Computed values

With r²SCAN+rVV10//rev-vdW-DF2, we obtain for SiH3SiH2 adsorbed on Ni/Si-terminated NiSi(111) precovered with 1.9 (Cp) per nm² (1.54 nm² cell) (remark: the same calculation in rev-vdW-DF2 missed its lab check on clean surfaces; the clean surface's cell may differ in width) a change in adsorbate binding energy from the clean surface (positive = weakened, negative = strengthened) of -0.04 eV. With r²SCAN+rVV10//rev-vdW-DF2, we obtain for atomic hydrogen adsorbed on ruthenium (0001) with CO preadsorbed at 3.8 per nm² (1.59 nm² surface supercell) (remark: the same calculation in rev-vdW-DF2 missed its lab check on clean surfaces; the clean surface's cell may differ in width) a change in adsorbate binding energy from the clean surface (positive = weakened, negative = strengthened) of 0.07 eV. Calculations on SiH3N(CH3)2 adsorbed on Si-terminated CoSi2(111) precovered with 3.6 N(CH3)2 per nm² (1.12 nm² cell) with RPBE//rev-vdW-DF2 (remark: the same calculation in rev-vdW-DF2 missed its lab check on clean surfaces; it binds differently on the clean surface) yield a change in adsorbate binding energy from the clean surface (positive = weakened, negative = strengthened) of 0.30 eV. Calculations on SiH4 adsorbed on Ni-terminated δ-Ni2Si(100) (axes b < a < c) precovered with 1.9 (EtCp) per nm² (1.57 nm² surface supercell) with r²SCAN+rVV10//rev-vdW-DF2 (remark: the same calculation in rev-vdW-DF2 missed its lab check on clean surfaces; it may split as it lands; the clean surface's cell may differ in width) yield a change in adsorbate binding energy from the clean surface (positive = weakened, negative = strengthened) of 0.50 eV. With rev-vdW-DF2, we obtain for atomic H adsorbed on Al/Ni-terminated NiAl(110) precovered with 2.4 (Cp) per nm² (1.64 nm² surface supercell) (remark: this method missed its lab check on clean surfaces; the search may have missed a lower arrangement of the layer; the clean surface's cell may differ in width) a change in adsorbate binding energy from the clean surface (positive = weakened, negative = strengthened) of 0.02 eV. With r²SCAN+rVV10//rev-vdW-DF2, we obtain for Ir(EtCp)(cod) adsorbed on Ir(111) precovered with 0.6 (EtCp) per nm² (1.61 nm² cell, cod: 1,5-cyclooctadiene) (remark: the same calculation in rev-vdW-DF2 missed its lab check on clean surfaces; it binds differently on the clean surface) a change in adsorbate binding energy from the clean surface (positive = weakened, negative = strengthened) of 0.08 eV. Calculations on SiHI2 on the Si-terminated tetragonal MoSi2(112) surface at an initial O coverage of 12.1 atoms/nm² (1.24 nm² surface supercell) with RPBE//rev-vdW-DF2 (remark: the same calculation in rev-vdW-DF2 missed its lab check on clean surfaces; the surface itself rearranges; an adsorbed state may be short-lived; the layer has a lower arrangement that the search missed; may include a further rebuilding of the surface) yield a change in adsorbate binding energy from the clean surface (positive = weakened, negative = strengthened) of 0.97 eV. Calculations on Mo(CH2CHCH2)Cp(CO)2 adsorbed on Mo(110) precovered with 2.9 CH2CHCH2 per nm² (1.75 nm² surface supercell) with r²SCAN+rVV10//rev-vdW-DF2 (remark: the same calculation in rev-vdW-DF2 missed its lab check on clean surfaces; the layer rearranges into a higher form than its reference, and a lower one may exist; an adsorbed state may be short-lived; it may split as it lands; the search may have missed a lower arrangement of the layer) yield a change in adsorbate binding energy from the clean surface (positive = weakened, negative = strengthened) of 2.89 eV. With rev-vdW-DF2, we obtain for adsorbed H2 on Rh(111) with preadsorbed O at 9.9 atoms/nm² (1.01 nm² surface supercell) (remark: this method missed its lab check on clean surfaces; it may split as it lands; the search may have missed a lower arrangement of the layer; it binds differently on the clean surface) a change in adsorbate binding energy from the clean surface (positive = weakened, negative = strengthened) of 0.39 eV. Calculations on AlH3(N(CH3)3) adsorbed on Al-terminated θ-CuAl2(001) precovered with 8.2 Cl per nm² (1.46 nm² cell) with r²SCAN+rVV10//rev-vdW-DF2 (remark: the same calculation in rev-vdW-DF2 missed its lab check on clean surfaces; the surface itself rearranges; it binds differently on the clean surface) yield a change in adsorbate binding energy from the clean surface (positive = weakened, negative = strengthened) of -0.32 eV. Calculations on atomic Si adsorbed on Co/Si-terminated CoSi(100) precovered with 14.1 Si per nm² (1.56 nm² surface supercell) with rev-vdW-DF2 (remark: this method missed its lab check on clean surfaces; an adsorbed state may be short-lived; the clean surface's cell may differ in width) yield a change in adsorbate binding energy from the clean surface (positive = weakened, negative = strengthened) of 0.30 eV. Calculations on AlCl3 adsorbed on Al-terminated RuAl(100) precovered with 3.1 (Cp) per nm² (1.61 nm² cell) with RPBE//rev-vdW-DF2 (remark: the same calculation in rev-vdW-DF2 missed its lab check on clean surfaces; an adsorbed state may be short-lived; the clean surface's cell may differ in width; it binds differently on the clean surface) yield a change in adsorbate binding energy from the clean surface (positive = weakened, negative = strengthened) of 1.20 eV.